DFT results

Compound; Space group; Case; Functional; Remark; Result
Ta4N5; No. 87; Na_{i} migration; r2SCAN; -; "Bader charge of Na (in the lowest state) 0.82 e; magnetic moment of Na (in the lowest state) 0 μB; relaxation volume (in the lowest state) 5.4 Å³; shortest Na-N distance (in the lowest state) 2.21 Å"
amorphous LaAlO3; -; reaction Al-O + HF → Al-F + H-O of one molecule with one Al-O bond, lowest found in a search over such bonds; rev-vdW-DF2 on r²SCAN+rVV10 geometries; "the same calculation in r2SCAN+rVV10 missed its lab check on reaction energies; a learned potential made the glass; the search is unsure in glasses with a metal; the attacked bond doesn't fully break"; reaction energy (from the free gas and the empty glass, negative if favourable) -1.78 eV
cubic gallium arsenide; -; gallium–nitrogen complex (Ga_{As}–N_{As}), charge +1, spin 1/2, about C1 symmetry; PBEsol on HSE06 geometries; -; "net spin on all the As atoms 0.45 electrons; net spin on all the Ga atoms 0.55 electrons; net spin on all the N atoms 0.00 electrons"
non-crystalline Ga-Zn oxide of metal composition Ga:Zn = 1:5; -; "O atom (bonded to 1 Ga and 2 Zn; 2.95 Å from the defect) at an O vacancy (charge +2; the missing O was bonded to 4 Zn; nearest metals Zn at 2.1 Å, Zn at 2.4 Å, Zn at 2.5 Å, Zn at 2.5 Å and Zn at 3.0 Å)"; LAK on r²SCAN geometries; "such values missed their lab check; a learned potential made the glass"; quadrupole coupling C_Q of ¹⁷O 4.62 MHz
single Zr adatom on the Nb(110) surface; -; -; r²SCAN+rVV10; -; "distance to the nearest Nb atom (at its lowest site) 2.60 Å; height above the clean surface's outermost atom (at its lowest site) 1.96 Å; Bader charge (at its lowest site) 0.40 e; magnitude of its Hirshfeld spin moment (at its lowest site) 0.00 μB"
non-crystalline In-Ga oxide of metal composition In:Ga = 2:1; -; "O atom (bonded to 2 In and 1 Ga; to 2 In and 2 Ga without the defect; 2.80 Å from the defect) at an O vacancy (charge +2; the missing O was bonded to 3 Ga; nearest metals Ga at 2.2 Å, Ga at 2.5 Å, Ga at 2.6 Å, Ga at 2.8 Å and Ga at 3.1 Å)"; LAK on r²SCAN geometries; "such values missed their lab check; a learned potential made the glass; the structure isn't a minimum in HSE06"; quadrupole coupling C_Q of ¹⁷O 3.57 MHz
reaction Ir(MeCp)(cod)* → Ir(cod)* + (MeCp)* on Ir(111) precovered with 7.4 O per nm²; -; 1.61 nm² cell, cod: 1,5-cyclooctadiene; RPBE//rev-vdW-DF2; "includes a transfer of charge that depends on the cell, and is probably overstated; DFT didn't follow the whole path; the reactant is unbound in this method, so this means little"; activation barrier from the adsorbed reactant 1.81 eV
h-boron nitride; No. 194; nitrogen on the boron site, at the measured lattice, charge +2, D3h symmetry; PBEsol; -; mean distance from N to 3 N neighbours (for the defect's N) 1.347 Å
4H-SiC (P63mc) with Mn on 6.25% of the C sites (3.0×10²¹ cm⁻³); -; periodic array of neutral dopants, site beside 4 Si (hexagonal), at the undoped r2SCAN lattice, site symmetry m, no spin-orbit coupling; LAK on r²SCAN geometries; "not checked against measurements; another form is close in energy, and other methods may prefer it"; "computed mean energy of the third-lowest minority-spin impurity band in the gap (above the valence band edge) 1.26 eV; computed bottom of the third-lowest minority-spin impurity band in the gap (above the valence band edge) 0.95 eV; computed top of the third-lowest minority-spin impurity band in the gap (above the valence band edge) 1.53 eV; filling of the third-lowest minority-spin impurity band in the gap 100 %; share on Mn of the third-lowest minority-spin impurity band in the gap 63 %; share on Mn's neighbors of the third-lowest minority-spin impurity band in the gap 17 %"
amorphous-phase GeO2; -; one HF molecule; PBE0-D3(BJ) on r²SCAN+rVV10 geometries; "not checked against measurements; a learned potential made the glass"; solution energy at the lowest site (from the free gas, negative if bound, median over 5 cells) -0.50 eV
transition state no. 3 for nucleophilic F⁻ cleavage of the Si-N bond in the silicon nitride cluster model Si(NH2)3-NH2, in water; -; "4 further explicit waters, etchant at 1 mol/L, associative path; at this point: Si-N breaks"; B3LYP-D4/C-PCM; -; "Si-N distance (bond to the leaving group) 2.695 Å; magnitude of the imaginary frequency 64 cm-1"
amorphous SiO2 bearing 4.1 OH groups per square nanometer; -; "N atom (in C6H18N3Ta; bonded to 2 C and Ta; one of 3 alike) of the adsorbed product of the step O-H* + O-Ta(NMe2)4* → (O)2Ta(NMe2)3* + HNMe2 (earlier: Ta(NMe2)5 binds at O-H and loses NMe2 as HNMe2), coverage 0.69 per nm²"; PBEsol ΔSCF on r²SCAN+rVV10 geometries; "not checked against measurements; one small patch, and a learned potential made the glass; the surface is metastable, as it has a lower form; the product may have lower forms"; core-level N 1s binding-energy shift (relative to N bonded to 2 C and Ta in gaseous Ta(NMe2)5, a mean over 5 such atoms) 0.80 eV